RPBE at r2SCAN's lattice predicts that As on Ga's site next to Si on Ga's site in zinc-blende GaAs (F-43m) (charge +1, Cs symmetry, local vibrational mode: the 3rd highest of 3) (remark: the cell may be too small) has a harmonic frequency calculated in the 64-atom host supercell with one k-point of 369 cm-1.
PBE0-D3(BJ)//ωB97X-D3(BJ) predicts that the gas-phase dissociative electron attachment e⁻ + S(OH)(OtBu) → S(OH) + OtBu⁻ (remark: not checked against measurements) has a 0 K thermochemical limit for the reaction of 1.03 eV.
r2SCAN+rVV10 gives a Mo atom (bonded to 2 O and 2 Cl, and to O of the surface) of intact adsorbed MoO2Cl2 on hydroxylated monoclinic HfO2(001), with 7.6 bridging OH per nm² (coverage 0.95 per nm²) a shortest Mo-O bond distance of 1.68 Å, a longest Mo–O bond length of 1.75 Å, a shortest Mo-Cl bond distance of 2.28 Å, a longest Mo–Cl bond length of 2.61 Å, a Mo(adsorbate)-O(surface) bond distance of 1.92 Å and a z coordinate relative to the highest non-hydrogen atom of the slab without adsorbate of 1.6 Å.
rev-vdW-DF2 predicts that Al(N(CH3)2)2(acac) adsorbed on the Al/Ru-terminated RuAl(110) surface (acac: acetylacetonate) has a smallest bond length between Al of the adsorbate and Ru of the surface of 2.52 Å, a d_min(Al_ads-Al_surf) of 2.70 Å, a smallest bond length between C of the adsorbate and Ru of the surface of 2.19 Å, a smallest bond length between O of the adsorbate and Al of the surface of 1.92 Å, a smallest bond length between O of the adsorbate and Ru of the surface of 2.21 Å and a smallest bond length between N of the adsorbate and Ru of the surface of 2.30 Å.
r2SCAN on r2SCAN+rVV10 geometries gives a surface O atom (bonded to H and Si, and to Mg of the adsorbate; donating an H bond to O; 0.1 Å below the adsorbate-free surface's top heavy atom) beside intact adsorbed bis(N,N'-diisopropylacetamidinato)magnesium on α-cristobalite SiO2(101) with 4.9 single silanols per nm² (coverage 0.61 per nm²) (remark: at best metastable, as a reacted form is lower) a Bader charge on O in the ground state of -1.53 e and a net Bader charge of the core-ionized oxygen atom, core-hole charge included of -0.94 e.
rev-vdW-DF2 predicts that bond cleavage in adsorbed SiCl3OH yielding SiCl2OH* + Cl* on the Mo/Si termination of tetragonal MoSi2(110) (remark: not checked against measurements) has a Δ_rE for separately adsorbed species of -0.42 eV.
DD-RSH-CAM predicts that Cd on Mo's site in 2H-MoSe2 (P63/mmc) (remark: a charge may not be stable) has a highest thermodynamically stable charge state of 1 e and a lowest stable charge state of -2 e.
r2SCAN meta-GGA predicts that the polar Pca2₁ phase of HfO2 with 6.25 cat.% Y and compensating vacancies on 1.56% of O sites (ε_xx = ε_yy = +1% referred to the polar phase's (111) plane, this phase's own lowest-energy orientation, one SQS realization, Hf30Y2O63) (remark: not checked against measurements) has a calculated band gap E_g (counting any defect levels) of 3.9 eV.
HSE06-D3(BJ)//r2SCAN+rVV10 gives the reaction Ge2H5* + H* → GeH2* + GeH4(g) (elimination from an adsorbed fragment; the group's GeH3 leaves with the other site's H, and its Ge atom bonds to that site) at the two atoms of one dimer (Si-Ge2H5 and Si-H) on otherwise H-terminated Si(001)-(2×1) (cell area 2.36 nm²) (remark: not checked against measurements; other bonds change too) a reaction energy ΔE with the products at infinite separation of 1.73 eV, a ΔE_r to the adsorbed state, before desorption of 1.39 eV and an energy required to desorb the gaseous product of 0.34 eV.
harmonic transition-state theory on optB88-vdW//rev-vdW-DF2 gives the elementary step (CH3)2NNH2* → N(CH3)2* + NH2* over Rh(111) at a (Cp) precoverage of 1.9 per nm² (supercell area of 1.57 nm²) (remark: the same calculation in rev-vdW-DF2 missed its lab check on clean surfaces' barriers; may be too fast, as any rise to the separated fragments isn't counted) a log₁₀ of the forward rate constant k_f (s⁻¹) at 200 °C of 10.1, a log₁₀ of the forward rate constant k_f (s⁻¹) at 300 °C of 10.5 and a log₁₀ of the forward rate constant k_f (s⁻¹) at 400 °C of 10.9.
r2SCAN meta-GGA gives an O atom (bonded to 4 In; 2.88 Å from the defect) at an O vacancy holding one H (charge +1; as H on metal; the missing O was bonded to 4 In; nearest metals In at 2.0 Å, In at 2.4 Å, In at 2.5 Å, In at 2.7 Å and Zn at 3.1 Å) in a-In-Zn-O (cation ratio In:Zn = 5:1) (remark: not checked against measurements; a learned potential made the glass; without the cell's charged background, about 0.2 eV higher per unit of positive charge; with the core hole its sign may differ) an initial-state O 1s core-level binding energy shift relative to the O average in the defect-free film of 0.27 eV and an initial-state O 1s core-level shift (CLS) from the same atom's binding energy in the pristine structure of 0.15 eV.
HSE06 hybrid DFT predicts that V_O+NH near the interface of amorphous HfO2 on amorphous InGaZn4O7 (in the amorphous InGaZn4O7, 0.6 Å away from interface 1) (remark: one site in one model; the passivant doesn't stay bonded at the defect; its depth differs with its charge) has a net spin moment, q = +6 of 0.00 μB.
DFT (PBEsol) gives migration of magnesium in the plane of the coincidence interface between Cu(111) and the N-terminated (111) face of TiN (coincidence-site match of 4:3 surface cells, θ = 30°, TiN strain -2.4%, -2.4%) (remark: the same calculation in r2SCAN missed its lab check; an idealized interface) an energy of Mg in the substitutional position above its ground-state configuration there of 0.00 eV and an E(Mg_Cu + V_Cu pair) − E(most stable Mg state there) of 0.21 eV.
r2SCAN molecular dynamics gives the recoil ejection of H from the surface of Si0.5Ge0.5(100)-(2×1):H surface (initially one H per dimer atom) with HCl added at a coverage of 0.8 nm⁻² (1.22 nm² slab at 0 K, H launched at 3.327 eV along the outward normal from 0.41 Å below the top atom, 1 bond to substrate Ge, single run) a ΔE_pot at 2.26 fs of 1.02 eV, a ΔE_pot at 5.26 fs of 2.29 eV, a ΔE_pot at 9.74 fs of 2.82 eV and a ΔE_pot at 16.1 fs of 3.04 eV.
harmonic transition-state theory on optB88-vdW//rev-vdW-DF2 predicts that SiH3CH3* → SiH2CH3* + H* on the Si-terminated CoSi2(111) surface with 0.7 iPr-DAD/nm² preadsorbed (1.49 nm² cell, iPr-dad: 1,4-diisopropyl-1,4-diazabutadiene) (remark: the same calculation in rev-vdW-DF2 missed its lab check on clean surfaces' barriers; DFT didn't follow the whole path; an earlier saddle may be higher) has a log₁₀ of the forward rate constant k_f (s⁻¹) at 200 °C of 9.1, a log₁₀ of the forward rate constant k_f (s⁻¹) at 300 °C of 9.5, a log₁₀ of the forward rate constant k_f (s⁻¹) at 400 °C of 9.8 and a log10(k_rev/s⁻¹) at 300 °C, per site at unit coverages of 4.5.
r2SCAN meta-GGA predicts that an N vacancy with added F near the interface of Al2O3 on GaN(0001) (6.2 Å into the GaN from interface 2, the N face, (000-1), of GaN against Al2O3) (remark: one site in one model; not checked against measurements) has a F dissociation energy to an interstitial site 5.1 Å into GaN, E_F at E_V of GaN (positive if bound) of 6.33 eV, a dissociation energy to interstitial F 5.1 Å inside the GaN, Fermi level at the middle of the GaN band gap of 4.32 eV and a binding energy (positive if bound) relative to interstitial F 5.1 Å into the GaN, Fermi level at the CBM of GaN of 2.58 eV.